Relaxed structures from a DFT study of the aqueous cleavage of the Si-As bond of SiH2(OH)-AsH2 (a cluster model of arsenic-doped silicon) by NH2O⁻; 3 further explicit waters

They can include metastable forms and fragments. Learned potentials proposed many of the starting structures.

The reactants' complex (1 As, 13 H, 1 N, 5 O and 1 Si atoms, charge -1, singlet), relaxed in B3LYP-D4 in a continuum of water:
21
pbc="F F F"
O -0.328 0.808 -0.018
Si -0.259 2.408 0.145
As 1.323 3.226 1.747
O 0.892 -0.249 -2.072
N 0.645 -1.655 -2.081
O 0.204 -0.82 1.982
O -0.637 -2.782 0.154
O -2.569 -0.657 -0.286
H -2.135 -1.523 -0.149
H -1.565 3.001 0.573
H 0.114 3.095 -1.131
H 0.866 2.263 2.839
H 2.435 2.294 1.27
H 0.13 -1.849 -2.946
H 1.562 -2.096 -2.204
H 0.041 -0.148 1.251
H 1.158 -0.789 2.144
H -0.181 -2.398 -0.645
H -0.314 -2.215 0.889
H 0.416 0.116 -1.26
H -1.8 -0.03 -0.201

The products' complex (1 As, 13 H, 1 N, 5 O and 1 Si atoms, charge -1, singlet), relaxed in B3LYP-D4 in a continuum of water:
21
pbc="F F F"
O -1.316 1.09 0.13
Si -1.001 0.93 1.68
As 1.76 -0.435 -1.998
O 0.577 0.434 2.056
N 0.898 -0.913 1.665
O -1.79 -0.858 -1.539
O -0.129 2.906 -1.363
O -0.974 -2.69 0.438
H 2.083 0.566 -0.895
H -1.023 2.216 2.434
H -1.903 -0.055 2.344
H 3.076 -0.189 -2.73
H 2.32 -1.615 -1.211
H 1.645 -0.818 0.968
H 1.339 -1.326 2.492
H -1.622 -0.098 -0.891
H -1.002 -0.855 -2.105
H -0.681 3.698 -1.309
H -0.589 2.23 -0.776
H -1.315 -2.136 -0.3
H -0.354 -2.08 0.91

An intermediate (1 As, 13 H, 1 N, 5 O and 1 Si atoms, charge -1, singlet), relaxed in B3LYP-D4 in a continuum of water:
21
pbc="F F F"
O -0.474 3.237 1.56
Si -0.241 1.677 0.755
As 0.262 0.488 2.797
O -0.2 0.066 -0.246
N 1.059 -0.47 -0.624
O 0.479 -2.365 -2.537
O -1.592 -1.949 0.919
O -1.666 -0.413 -2.494
H 0.336 3.606 1.943
H 0.901 2.14 -0.104
H -1.676 1.673 0.352
H 1.279 1.495 3.326
H 1.343 -0.451 2.269
H 1.622 0.316 -0.976
H 1.532 -0.779 0.235
H 1.123 -2.273 -3.254
H 0.771 -1.702 -1.84
H -1.091 -1.21 0.483
H -1.449 -1.799 1.866
H -1.22 -0.129 -1.656
H -1.098 -1.157 -2.774

An intermediate (1 As, 13 H, 1 N, 5 O and 1 Si atoms, charge -1, singlet), relaxed in B3LYP-D4 in a continuum of water:
21
pbc="F F F"
O 0.313 1.776 0.036
Si 1.314 1.555 1.314
As -2.906 1.424 0.463
O 2.425 0.339 1.02
N 1.852 -0.969 0.838
O 0.971 0.463 -2.406
O -0.622 -1.853 -2.232
O -0.908 -1.511 0.465
H -0.678 1.564 0.159
H 2.196 2.724 1.494
H 0.518 1.227 2.517
H -3.442 0.201 -0.29
H -3.069 0.732 1.821
H 2.23 -1.293 -0.058
H 2.294 -1.55 1.557
H 0.409 -0.343 -2.385
H 0.749 0.934 -1.577
H -1.487 -1.718 -2.648
H -0.792 -1.775 -1.257
H -1.397 -0.658 0.5
H 0.033 -1.27 0.669

A reactant or product on its own (5 H, 1 N, 2 O and 1 Si atoms, singlet), relaxed in B3LYP-D4 in a continuum of water:
9
pbc="F F F"
N -0.253 -1.534 0.198
O 0.836 -0.59 0.356
Si 0.275 0.975 0.226
O -0.228 1.35 -1.298
H -0.187 -2.135 1.025
H 0.029 -2.118 -0.595
H -0.828 1.178 1.187
H 1.469 1.797 0.486
H -1.114 1.078 -1.583
